{"compound": "4H-SiC", "system": "palladium at the carbon position (Pd_C), site 2b, first coordination shell 4 × Si, average site–Si distance 1.88 Å", "method": "HSE06 hybrid DFT", "nearest-neighbour Pd–Si distance, charge state +1 [Å]": 2.25, "Pd off-site displacement, q = +1 [Å]": 0.43, "nearest-neighbour Pd–Si distance, charge state 0 [Å]": 2.25, "Pd off-site displacement, q = 0 [Å]": 0.50, "nearest-neighbour Pd–Si distance, charge state -1 [Å]": 2.25, "Pd off-site displacement, q = -1 [Å]": 0.47}
{"compound": "GeSi3", "space_group": "P-4m2", "system": "Pd on Si's site, an ordered alloy, on the 1c site with 4 Si neighbours at a mean 2.36 Å", "method": "HSE06 hybrid DFT", "nearest-neighbour Pd–Si distance, charge state +1 [Å]": 2.36, "Pd off-site displacement, q = +1 [Å]": 0.08, "nearest-neighbour Pd–Si distance, charge state 0 [Å]": 2.32, "Pd off-site displacement, q = 0 [Å]": 0.26, "nearest-neighbour Pd–Si distance, charge state -1 [Å]": 2.32, "Pd off-site displacement, q = -1 [Å]": 0.20}